* Sc-doped monoclinic HfO2 (P21/c) with Sc on 6.25% of cation sites and charge-compensating vacancies on 1.56% of O sites, εxx = εyy = 0% referred to the polar phase's (001) plane, this phase's own lowest-energy orientation, one SQS realization, Hf30Sc2O63: DFT (r2SCAN) (remark: not checked against measurements) shortest edge of the pseudocubic cell 5.030 Å, middle edge of the pseudocubic cell 5.240 Å, longest edge of the pseudocubic cell 5.279 Å
* lone copper adatom on suspended monolayer 1H-WS2 with one oxygen dopant replacing an S atom of the upper face, adsorbed from below: r2SCAN+rVV10 (remark: this method missed its lab check) height above the sheet's mid-plane -2.85 Å
* wz-AlN with a cation-site B concentration of 16.7%, stress-free, one Al40B8N48 SQS, homogeneous ferroelectric reversal along the path through the layered-hexagonal nonpolar reference: DFT (r2SCAN) spontaneous polarization (half the charge switched along c) 143.0 μC/cm²
* β-silicon nitride, Fe interstitial defect (Fe_i), total magnetization (μB): 3 for q = -1, 2 for q = -2, metastable minimum for q = -2: DD-r2SCAN (remark: a real capture probably passes through an excited state; such barriers missed their lab check, and real ones can be far lower) classical capture barrier from the configuration-coordinate curves (electron capture at charge -1) 0.12 eV, Marcus capture barrier (electron capture at charge -1) 0.05 eV
* decomposition of adsorbed Mo(CH3)F5 to adsorbed MoF5 and adsorbed CH3 on the Mo(321) surface: harmonic transition-state theory on RPBE//rev-vdW-DF2 (remark: further bonds break past the saddle) log10 of the forward rate constant in s⁻¹ (200 °C) 12.4, log10 of the forward rate constant in s⁻¹ (300 °C) 12.4, log10 of the forward rate constant in s⁻¹ (400 °C) 12.4, log10 of the backward rate constant in s⁻¹ (300 °C, per site at unit coverages) -4.6
* AlF3 in amorphous form, reaction Al* + 3 F* + 2 H2(g) → Al vacancy + AlH2F(g) + 2 HF(g) at a top Al atom (originally bonded to 5 F), simulation cell with a 1.39 nm² cross-section parallel to the surface: HSE06-D3(BJ)//r2SCAN+rVV10 (remark: r2SCAN+rVV10 missed its lab check on which materials etch; one site of one small amorphous model) overall reaction energy per atom removed 7.04 eV
* reaction Ru(acac)* → Ru(CH3C(O)CC(CH3)O)* + H* on Al-terminated RuAl(100), acac: acetylacetonate: rev-vdW-DF2 (remark: the barrier may be too low, as DFT didn't follow the whole path) C-H distance in the transition state (breaking bond) 1.79 Å, magnitude of the transition state's imaginary frequency (rigid slab) 866 cm-1, net Bader charge on the adsorbate in the transition state -2.71 e, zero-point correction to the forward barrier -0.17 eV
* *Ti(C2H4)Br3 → *TiBr3 + *C2H4 on the Al-terminated (110) facet of Al3Ti: optB88-vdW//rev-vdW-DF2 (remark: the same calculation in rev-vdW-DF2 missed its lab check) activation barrier from the adsorbed reactant 0.50 eV
* a-InGaZnO4 (cooling rate 3 K/ps), O atom (bonded to 2 Ga and 1 Zn; 1.51 Å from the defect) at interstitial H (charge -1; as a hydroxyl; nearest metals Ga at 2.4 Å, Zn at 2.6 Å, Ga at 2.6 Å, In at 2.7 Å and In at 2.9 Å): DFT (r2SCAN) (remark: such values missed their lab check; a learned potential made the glass; metals trap two of the electrons, and in HSE06 such forms are almost never as stable as charge +1; includes a lasting rearrangement of the glass) quadrupole coupling C_Q of ¹⁷O 3.76 MHz, field-gradient asymmetry η 0.39
* Si0.5Ge0.5(100)-(2×1), with one H on each dimer atom, Xe atom (no bond to the surface) of reacted XeF2 (split into Xe (with no bond to the surface), F (on Si) and F (on Ge)), coverage 0.82 per nm²: HSE06 ΔSCF on r2SCAN+rVV10 geometries (remark: not checked against measurements; one random arrangement of the alloy; other products may be lower) core-level Xe 3d5/2 binding-energy shift (relative to Xe bonded to 2 F in gaseous XeF2) -4.79 eV
* amorphous In-Ga-Zn-O (In:Ga:Zn = 2:1:2), O atom (bonded to 4 In and 1 Zn; 3.53 Å from the defect) at an O vacancy holding one H (charge +1; as H on metal; the missing O was bonded to 2 Ga and 1 Zn; nearest metals Ga at 1.8 Å, Zn at 2.1 Å, Ga at 2.3 Å, Zn at 2.9 Å and In at 3.2 Å): HSE06 on r2SCAN geometries (remark: such values missed their lab check; a learned potential made the glass; the sign means little, as η is near 1) quadrupole coupling C_Q of ¹⁷O 1.83 MHz
* the gas-phase dissociation HfCp2Cl⁺ → HfCpCl⁺ + Cp: ωB97M-V//ωB97X-D3(BJ) (remark: not checked against measurements) dissociation energy at 0 K 5.20 eV
* one Rh atom on a free-standing trigonal-prismatic (1H) MoTe2 monolayer missing one Te atom from its upper face: HSE06+rVV10 on r2SCAN+rVV10 geometries (remark: not checked against measurements; from below, a trap on the path costs more to leave) barrier to pass through the sheet from where it lands (from above) 2.78 eV, barrier to pass through the sheet from where it lands (from below) 0.57 eV
* a-Al2O3 (7.2 OH/nm²), MoOCl4 adsorbed on a full inhibitor layer of acetic acid (bound by AcOH + OH* → C2H3O2* + H2O; 5.4 per nm²), less one molecule per cell,, cell footprint 1.11 nm²: HSE06-D3(BJ)//r2SCAN+rVV10 (remark: not checked against measurements; includes a rearrangement of the surface; one patch of a glass that a learned potential made; the reference layer relaxed to a lower form; the slab has a lower form) molecular adsorption energy (negative if bound) -1.03 eV
* V_O–2H complex near the interface of a-Al2O3 on a-InGaZnO4, 1.5 Å deep in a-InGaZnO4, measured from interface 1: HISS (remark: one site in one model; a metastable level in HSE06; the passivant doesn't stay bonded at the defect; the same calculation in HSE06 missed its lab check) transition level above valence band of amorphous InGaZnO4 (+3/+2) 1.57 eV
* AlN(10-10) passivated with one NH2 group per top-layer Al and one H atom per top-layer N, reaction N-AlEt2* + H → N-AlEt(CH2CH2)* + H2 (hydrogen abstraction by a radical; following N-H* + AlEt3 → N-AlEt2* + C2H6; the grafted Al is bonded to one N and one NH2 of the surface), calculated in a cell of 0.93 square nanometers: HSE06-D3(BJ)//r2SCAN+rVV10 lowest unoccupied level of the slab (after the step, with any gaseous product gone, relative to vacuum) -1.40 eV
* the aqueous reaction H8N4Si2 (SMILES N[Si]1(N)N[SiH2]N1) + H2O → Si(OH)(NH2)2(NHSiH2NH2), undissociated molecules at 1 mol/L in pure water, no explicit solvent: ωB97M-V/C-PCM//B3LYP-D4 (remark: checked against only a few measurements) Gibbs energy of reaction at 25 °C -89.8 kJ/mol
* c-indium(III) oxide, substitutional S impurity at the O site (S_O), total magnetization (μB): 0 for q = +6, 1 for q = +5: hybrid DFT (HSE06) (remark: it has rearranged away from the named sites; the same atoms are lower as another defect; a lower electronic state was found; one charge is never the lowest (negative U); an unsure charge correction; one vibration describes it poorly; such values missed their lab check) Huang Rhys factor (charge +6, from the geometry of charge +5) 47, effective phonon energy (charge +6, along the +6/+5 configuration coordinate) 69 meV, effective phonon energy (charge +5, along the +6/+5 configuration coordinate) 29 meV
* amorphous form of Ga2O3, O atom (bonded to 3 Ga; 3.98 Å from the defect) at an O vacancy (charge +2; the missing O was bonded to 3 Ga; nearest metals Ga at 2.6 Å, Ga at 2.8 Å, Ga at 2.8 Å, Ga at 3.0 Å and Ga at 3.2 Å): DFT (r2SCAN) (remark: not checked against measurements; a learned potential made the glass; without the cell's charged background, about 0.2 eV higher per unit of positive charge; with the core hole its sign may differ) initial-state O 1s binding-energy shift (relative to its element's mean in the defect-free film) 0.17 eV, initial-state O 1s binding-energy shift (relative to the same atom without the defect) 0.05 eV
* Ni(NH2)⁻ + Cl dissociation channel of electron attachment to an isolated NiCl(NH2) molecule: ωB97M-V//ωB97X-D3(BJ) (remark: not checked against measurements; a ground state's spin is unsure) thermochemical threshold energy at 0 K 3.51 eV
* pseudomorphic Rh overlayer on bare θ-TaN(0001)-Ta, coverage of 1 monolayer: r2SCAN+rVV10 (remark: the slab's magnetism may be an artefact) work function 4.10 eV, shortest distance from the first layer to substrate Ta 2.64 Å, Bader charge per atom of the first layer -0.58 e, magnitude of the top layer's Hirshfeld spin moment per atom 0.00 μB, top layer's d-band centre relative to the Fermi level -1.61 eV
* In-Ga-O in the amorphous phase (In:Ga at. ratio 1:1), In atom (neighbours O at 2.06, 2.09, 2.12, 2.15 and 2.39 Å; nearest metal In at 3.29 Å; 2.2 Å from the defect) at an O vacancy (charge +2; the missing O was bonded to 2 In and 1 Ga; nearest metals In at 2.2 Å, In at 2.2 Å, Ga at 2.3 Å, Ga at 3.5 Å and Ga at 3.5 Å): HSE06 on r2SCAN geometries (remark: such values missed their lab check, which had only other elements; a learned potential made the glass) quadrupole coupling C_Q of ¹¹⁵In -203 MHz, field-gradient asymmetry η 0.59
* gas-phase reaction SiCl3OCH(CH3)2 → CH3CHCH2 + SiCl3OH: RPBE//PBE0-D3(BJ) (remark: not checked against measurements) reaction enthalpy at 298 K 30.1 kJ/mol
* vacancy of Se beside a vacancy of Se across the layer in free-standing monolayer GeSe (puckered): r2SCAN+rVV10 with spin–orbit coupling (remark: an unsure charge correction; such values missed their lab check) transition level above valence band (+2/+1) -0.71 eV, transition level below conduction band (+2/+1) 2.28 eV, transition level relative to the vacuum level (+2/+1) -5.68 eV
* AuAl [P21/m], interstitial Al, cell with β = 92°: RPBE + defect scattering theory (remark: not checked against measurements) residual resistivity in the dilute limit (averaged over directions) 7.65 μΩ cm per at.%
* loss of one H atom from adsorbed Si2H6 to the Rh(111) surface, leaving SiH3SiH2* and H*, at a chlorine precoverage of 6.0 atoms per nm², 1.01 nm² of surface per periodic cell: harmonic transition-state theory on RPBE//rev-vdW-DF2 (remark: a bond is so stretched that an adsorbate may be little more than its pieces; an adsorbed state may be short-lived; the saddle has no imaginary mode on a rigid slab; the saddle is mainly another motion than the bond's breaking) log10 of the backward rate constant in s⁻¹ (300 °C, per site at unit coverages) -5.0
* am-SiO2 with a surface F concentration of 4.1 at./nm², Cl atom (in CH3AlCl; bonded to Al) of reacted AlMe2Cl (split into CH3AlCl (on O) and CH3 (on Si)), θ = 0.69 nm⁻²: PBEsol ΔSCF on r2SCAN+rVV10 geometries (remark: not checked against measurements; one small patch, and a learned potential made the glass; the surface is metastable, as it has a lower form; other products may be lower) core-level Cl 2p3/2 binding-energy shift (relative to Cl bonded to Al in gaseous AlMe2Cl) -0.50 eV
* the aqueous conversion of [Cu(C2H3O2)(OH)(H2O)3] (square pyramidal, doublet, ligand bound by 1 carboxyl O) to [Cu(C2H3O2)(OH)(H2O)2] (square pyramidal, doublet, ligand bound by 2 carboxyl O), balanced by liquid water; ligand, in any protonation state: acetate: LC-ωPBE-D3(BJ)/SMD//B3LYP-D4 with no outer waters (remark: not checked against measurements) standard Gibbs energy change at 25 °C -0.7 kJ/mol
* amorphous Al2O3 on ZnO(11-20), O atom (bonded to 4 Al at 1.78 to 2.13 Å; 3.1 Å into the amorphous Al2O3 from the interface) in a stack: hybrid DFT (HSE06) (remark: one small model of the interface) intrinsic-atomic-orbital (IAO) charge of O (ground state) -0.88 e
* gas-phase dissociative ionization e⁻ + CuCl(C2Me2) → Cu(C2Me2) + Cl⁺ + 2 e⁻, C2Me2: 2-butyne: PBE0-D3(BJ)//ωB97X-D3(BJ) (remark: not checked against measurements) thermochemical threshold energy at 0 K 17.98 eV
* amorphous In-Zn oxide (In:Zn = 5:1), In atom (bonded to 5 O; to 4 O without the defect; 2.43 Å from the defect) at interstitial H (charge -1; as a hydroxyl; nearest metals In at 2.4 Å, In at 2.6 Å, In at 2.6 Å, In at 2.9 Å and In at 3.0 Å): DFT (r2SCAN) (remark: not checked against measurements; a learned potential made the glass; it may ionize in a larger cell; metals trap two of the electrons, and in HSE06 such forms are almost never as stable as charge +1; includes a lasting rearrangement of the glass; without the cell's charged background, about 0.2 eV higher per unit of positive charge; with the core hole its sign may differ) initial-state In 1s binding-energy shift (relative to its element's mean in the defect-free film) 0.20 eV, initial-state In 1s binding-energy shift (relative to the same atom without the defect) 0.38 eV
* sinoite (disilicon dinitride oxide), vacancy–O complex (V_N–O_N), charge -2, atom: Si with 2 O at 1.64 to 1.73 Å, 1 N at 1.93 Å and 2 Si at 2.29 to 2.36 Å, 1.6 Å from the defect: PBEsol ΔSCF on r2SCAN geometries (remark: such values missed their lab check; the frozen core may make Si's shifts 10 to 20% too large) core-level Si 2p binding-energy shift (relative to the perfect crystal) -2.59 eV